Computed values

compound & symmetry & case & theory & remark & result \\
\hline
ScZrCoZn & F-43m, no. 216 & Sc-site Ta (Ta_Sc), 1 out of 8 & PBEsol & - & density of states within about 0.4 eV of the Fermi level 0.839 states/eV per atom; spin polarisation near the Fermi level -0.10 %; net spin moment of the cell 0.954 μB; largest spin moment on one atom 0.355 μB \\
AuInO2 & R-3m, no. 166 & neutral native Au interstitial (Au_i), 28-site supercell & vdW-DF-cx & - & density of states within about 0.4 eV of the Fermi level 0.079 states/eV per atom \\
La2Pt4ZnGa3 & P-4m2, no. 115 & - & HSE06 & - & density of states within about 0.4 eV of the Fermi level 0.551 states/eV per atom \\
B2 IrAl & Pm-3m, no. 221 & Ir-site Mo (Mo_Ir), 12.5% Mo doping & HSE06 & - & density of states within about 0.4 eV of the Fermi level 0.310 states/eV per atom \\
LaPt4CuGa2 & R-3m, no. 166 & - & r2SCAN+D3(BJ) & - & density of states within about 0.4 eV of the Fermi level 0.394 states/eV per atom \\
RhCoCuAl3 & C2, no. 5 & Rh-site Ni (Ni_Rh), 1 out of 4 & PBEsol & - & density of states within about 0.4 eV of the Fermi level 0.454 states/eV per atom \\
Y2CoNiB2N2 & P-4m2, no. 115 & neutral Co antisite on the Ni site (Co_Ni), 32-site supercell & r2SCAN & - & density of states within about 0.4 eV of the Fermi level 0.284 states/eV per atom \\
Ta2N & P-31m & Cl substituting for N (site 2 of 2), 1 in 9 & r2SCAN & - & density of states within about 0.4 eV of the Fermi level 0.439 states/eV per atom \\
MnFe3PtNi3 & Imm2 & Zn substituting for Ni (site 2 of 3), 16.7% Zn & HSE06 & doubtful: it relaxed to a cell whose proportions differ from the given one's by over 8% & density of states within about 0.4 eV of the Fermi level 0.297 states/eV per atom; spin polarisation near the Fermi level -27.03 %; net spin moment of the cell 32.09 μB; largest spin moment on one atom 4.077 μB \\
hcp Ag & - & substitutional Na impurity (Na_Ag), 1 out of 36 & mBEEF & - & density of states within about 0.4 eV of the Fermi level 0.266 states/eV per atom \\
Sc2Mn2SiGe & Pmn2_1, no. 31 & - & PBEsol & not the ground state & density of states within about 0.4 eV of the Fermi level 0.874 states/eV per atom; spin polarisation near the Fermi level -16.12 %; largest spin moment on one atom 1.900 μB; energy of mixing from ScMnSi and ScMnGe in the Pnma structure 1.309 meV/atom \\
PtNiAl2 & I-4m2, no. 119 & neutral Al antisite on the Pt site (Al_Pt), 36-site supercell & HSE06 & - & density of states within about 0.4 eV of the Fermi level 0.169 states/eV per atom \\
VW5N6 & P-6m2 & - & PBEsol & - & density of states within about 0.4 eV of the Fermi level 0.482 states/eV per atom \\
Hf6VAs2 & P31m, no. 157 & - & OFR2 & - & density of states within about 0.4 eV of the Fermi level 0.760 states/eV per atom \\
Ti4Fe5Al & P4/mmm, no. 123 & - & r2SCAN+rVV10 & - & density of states within about 0.4 eV of the Fermi level 0.484 states/eV per atom \\
BaSrAl4 & F-43m, no. 216 & Sr-site K (K_Sr), 1 out of 4 & HISS+SOC & - & density of states within about 0.4 eV of the Fermi level 0.434 states/eV per atom \\
Ti2V2GeSi & P4mm, no. 99 & - & SG4 & - & density of states within about 0.4 eV of the Fermi level 0.598 states/eV per atom \\
UNi4Zn & F-43m, no. 216 & neutral Ni vacancy defect (Vac_Ni), 24-site supercell & r2SCAN & - & density of states within about 0.4 eV of the Fermi level 1.090 states/eV per atom \\
NbMo7 & R-3m, no. 166 & - & PBEsol & - & density of states within about 0.4 eV of the Fermi level 0.552 states/eV per atom \\
RaIrPtSe4O2 & C2, no. 5 & - & mBEEF & - & density of states within about 0.4 eV of the Fermi level 0.677 states/eV per atom \\
D0c Pt3Al & - & Pt-site W (W_Pt) (site 1 of 2), 4.17% W doping & MS1 & - & density of states within about 0.4 eV of the Fermi level 0.491 states/eV per atom \\
Y4RhAl & F-43m & Ge substituting for Al, 1 in 4 & HSE06 & - & density of states within about 0.4 eV of the Fermi level 0.623 states/eV per atom \\
VFePtPd & I-4m2 & neutral Pt vacancy, 32-atom cell & BEEF-vdW & doubtful & density of states within about 0.4 eV of the Fermi level 0.964 states/eV per atom; spin polarisation near the Fermi level -59.95 %; net spin moment of the cell 9.701 μB; largest spin moment on one atom 2.769 μB \\
Sc3Pd2In3 & P-62m, no. 189 & neutral Pd vacancy defect (Vac_Pd), 24-site supercell & r2SCAN+SOC & - & density of states within about 0.4 eV of the Fermi level 0.597 states/eV per atom \\